First-principles data

formula	space group	case	theory	remark	conduction band minimum below the vacuum level [eV]
(101) ZnIn2SnAs4 surface	I-42m	outermost layer half a plane of Zn, subsurface As, from the bulk band edges	r2SCAN+rVV10	-	4.79
(130) BaGdAuSe3 surface	Cmcm	outermost layer Au, subsurface BaSe, from the bulk band edges	r2SCAN+rVV10	-	2.68
(0001) Sr3V2O8 surface	R-3m	outermost layer Sr, subsurface 3 O, from the bulk band edges	r2SCAN	-	0.59
(101) BaCo(SeO3)2 surface	Pnma	outermost layer Co, subsurface O, 2 O and Se, from the bulk band edges	r2SCAN+U	-	2.75
V4OF11	P1	(010) surface, ending in 2 F over V2OF, from the bulk band edges	HSE06	-	5.88
(100) MgP2 surface	P43212	outermost layer P, subsurface P and Mg, from the bulk band edges	r2SCAN	-	3.52
Ag3CuIn4Te8	P-4	(001) surface, ending in half a plane of AgIn over 2 Te, AgIn, 2 Te and CuIn, from the bulk band edges	r2SCAN+rVV10	-	4.41
(100) Ca3InP3 surface	Pnma	outermost layer half a plane of P, subsurface Ca, Ca, P, Ca, InP, InP, Ca, P, Ca, Ca and 2 P, from the bulk band edges	r2SCAN	-	2.30
(100) Sr3Sn2O7 surface	I4/mmm	outermost layer Sr3Sn2O7, subsurface Sr3Sn2O7, from the bulk band edges	HSE06	-	1.72
K2Be(SeO4)2·2H2O	P21/c	(110) surface, ending in OH (out of O3H3) over H (out of SeH), O (out of O2H), OH (out of O2H), Se (out of SeH), O2H2 (out of O3H3) and 2 O, from the bulk band edges	HSE06	-	2.50
(10-11) NaDySe2 surface	R-3m	outermost layer half a plane of Na, subsurface Se, from the bulk band edges	r2SCAN+rVV10	4f levels left out	3.05
(11-20) hexagonal CaAl2O4 surface	-	outermost layer O, subsurface 2 Al, from the bulk band edges	r2SCAN	-	2.71
(116) AgIn2AsTe2 surface	I-4m2	outermost layer AgIn2AsTe2, subsurface AgIn2AsTe2, from the bulk band edges	r2SCAN+rVV10	-	4.90
(20-1) SrZn2F6 surface	C2/m	outermost layer F, subsurface Zn, from the bulk band edges	HSE06	-	2.55
BaUTiO6	P21/c	(011) surface, ending in Ba over O, O and TiO, from the bulk band edges	HSE06	-	2.46
InNbO4	P2/c	(001) surface, ending in O over O and InNb, from the bulk band edges	r2SCAN	-	3.61